DFT results

YMn₄Fe₈ [I4/mmm]
functional: r2SCAN
mean Bader charge on yttrium atoms: 1.70 e
mean Bader charge on manganese atoms: -0.06 e
mean Bader charge on iron atoms: -0.18 e

C₅H₃CuN₅O₂ [C2/c]
functional: r2SCAN+rVV10
mean Bader charge on copper atoms: 1.17 e
mean Bader charge on carbon atoms: 0.82 e
mean Bader charge on oxygen atoms: -1.23 e
mean Bader charge on nitrogen atoms: -0.66 e
mean Bader charge on hydrogen atoms: 0.16 e

Sr3Ag2In4 [C2/m]
functional: r2SCAN
mean Bader charge on strontium atoms: 1.35 e
mean Bader charge on silver atoms: -0.81 e
mean Bader charge on indium atoms: -0.61 e

C2H6Br3InSe [Pnma]
functional: r2SCAN+rVV10
mean Bader charge on indium atoms: 1.37 e
mean Bader charge on carbon atoms: -0.24 e
mean Bader charge on hydrogen atoms: 0.09 e
mean Bader charge on selenium atoms: 0.24 e
mean Bader charge on bromine atoms: -0.55 e

Ti3O [Cmmm]
functional: r2SCAN
mean Bader charge on titanium atoms: 0.50 e
mean Bader charge on oxygen atoms: -1.49 e

Sr₃Cu₄Al₂ [C2/m]
functional: r2SCAN
mean Bader charge on strontium atoms: 1.28 e
mean Bader charge on copper atoms: -1.19 e
mean Bader charge on aluminum atoms: 0.47 e

SrNbSbO₆ [P3̄1c]
functional: r2SCAN
mean Bader charge on strontium atoms: 1.72 e
mean Bader charge on niobium atoms: 2.88 e
mean Bader charge on antimony atoms: 3.07 e
mean Bader charge on oxygen atoms: -1.28 e

Ba₄Ge₂Bi₅ [P2/m]
functional: r2SCAN+rVV10
mean Bader charge on barium atoms: 1.24 e
mean Bader charge on germanium atoms: -0.76 e
mean Bader charge on bismuth atoms: -0.69 e

Ba₂CrSnO₆ [I4/mmm]
functional: r2SCAN+U
mean Bader charge on barium atoms: 1.58 e
mean Bader charge on chromium atoms: 2.10 e
mean Bader charge on tin atoms: 2.55 e
mean Bader charge on oxygen atoms: -1.30 e

CsRbBeF₄ [P2₁/m]
functional: r2SCAN
mean Bader charge on cesium atoms: 0.93 e
mean Bader charge on rubidium atoms: 0.90 e
mean Bader charge on beryllium atoms: 1.77 e
mean Bader charge on fluorine atoms: -0.90 e

Sc₆As₃P₂Te [C2/m]
functional: r2SCAN
mean Bader charge on scandium atoms: 1.67 e
mean Bader charge on arsenic atoms: -1.71 e
mean Bader charge on phosphorus atoms: -1.81 e
mean Bader charge on tellurium atoms: -1.27 e

Al₈Ge [I4/mmm]
functional: r2SCAN
mean Bader charge on aluminum atoms: 0.15 e
mean Bader charge on germanium atoms: -1.23 e

Pt7AlSi2 [I4/mmm]
functional: r2SCAN
mean Bader charge on platinum atoms: -0.78 e
mean Bader charge on aluminum atoms: 2.15 e
mean Bader charge on silicon atoms: 1.66 e

W3Mn8Al [P3m1]
functional: r2SCAN
mean Bader charge on tungsten atoms: -0.09 e
mean Bader charge on manganese atoms: -0.12 e
mean Bader charge on aluminum atoms: 1.19 e

Ca₆SnGe₂ [Immm]
functional: r2SCAN
mean Bader charge on calcium atoms: 1.25 e
mean Bader charge on tin atoms: -2.42 e
mean Bader charge on germanium atoms: -2.15 e

YPd₂Au₄ [I4/mmm]
functional: r2SCAN
mean Bader charge on yttrium atoms: 1.92 e
mean Bader charge on palladium atoms: -0.03 e
mean Bader charge on gold atoms: -0.47 e

Ag₂CuPdCl₆ [P1]
functional: r2SCAN+U+rVV10
mean Bader charge on silver atoms: 0.63 e
mean Bader charge on copper atoms: 0.95 e
mean Bader charge on palladium atoms: 0.69 e
mean Bader charge on chlorine atoms: -0.48 e

LaRuAl [Pnma]
functional: r2SCAN
mean Bader charge on lanthanum atoms: 1.23 e
mean Bader charge on ruthenium atoms: -2.26 e
mean Bader charge on aluminum atoms: 1.03 e

Ti3Ga4 [I4/mmm]
functional: r2SCAN
mean Bader charge on titanium atoms: 1.13 e
mean Bader charge on gallium atoms: -0.85 e

V₄GaSiN₂ [P6̄m2]
functional: r2SCAN
mean Bader charge on vanadium atoms: 1.21 e
mean Bader charge on gallium atoms: -0.63 e
mean Bader charge on silicon atoms: -0.81 e
mean Bader charge on nitrogen atoms: -1.70 e

Au₁₁Bi₃ [Immm]
functional: r2SCAN
mean Bader charge on gold atoms: -0.21 e
mean Bader charge on bismuth atoms: 0.75 e

CaRu₄B₄ [P4₂/nmc]
functional: r2SCAN
mean Bader charge on calcium atoms: 1.39 e
mean Bader charge on ruthenium atoms: -0.13 e
mean Bader charge on boron atoms: -0.22 e

Ti₃NbC₂As₂ [P3m1]
functional: r2SCAN
mean Bader charge on titanium atoms: 1.60 e
mean Bader charge on niobium atoms: 1.50 e
mean Bader charge on carbon atoms: -1.97 e
mean Bader charge on arsenic atoms: -1.18 e

CuMnAu₂O₆ [C2/c]
functional: r2SCAN+U
mean Bader charge on copper atoms: 1.25 e
mean Bader charge on manganese atoms: 2.00 e
mean Bader charge on gold atoms: 1.23 e
mean Bader charge on oxygen atoms: -0.95 e

Sr4GaSn [C2/c]
functional: r2SCAN
mean Bader charge on strontium atoms: 1.23 e
mean Bader charge on gallium atoms: -2.29 e
mean Bader charge on tin atoms: -2.63 e

Sc3Ag2Al7 [R-3m]
functional: r2SCAN
mean Bader charge on scandium atoms: 1.44 e
mean Bader charge on silver atoms: -1.60 e
mean Bader charge on aluminum atoms: -0.16 e

RbCoRuCl₆ [C2]
functional: r2SCAN+U+rVV10
mean Bader charge on rubidium atoms: 0.89 e
mean Bader charge on cobalt atoms: 1.27 e
mean Bader charge on ruthenium atoms: 1.23 e
mean Bader charge on chlorine atoms: -0.56 e

Na3Bi2InS6 [C2/m]
functional: r2SCAN
mean Bader charge on sodium atoms: 0.86 e
mean Bader charge on bismuth atoms: 1.39 e
mean Bader charge on indium atoms: 1.45 e
mean Bader charge on sulfur atoms: -1.14 e

MgAg₆Ga₂ [C2/m]
functional: r2SCAN
mean Bader charge on magnesium atoms: 1.58 e
mean Bader charge on silver atoms: -0.27 e
mean Bader charge on gallium atoms: 0.01 e

Sc₃Co₇Ni₂ [R3̄m]
functional: r2SCAN
mean Bader charge on scandium atoms: 1.54 e
mean Bader charge on cobalt atoms: -0.52 e
mean Bader charge on nickel atoms: -0.49 e

Y₃Ga₂Sn₃ [Cmcm]
functional: r2SCAN
mean Bader charge on yttrium atoms: 1.55 e
mean Bader charge on gallium atoms: -0.79 e
mean Bader charge on tin atoms: -1.02 e

Sn₃Bi [P4/mmm]
functional: r2SCAN+rVV10
mean Bader charge on tin atoms: 0.06 e
mean Bader charge on bismuth atoms: -0.17 e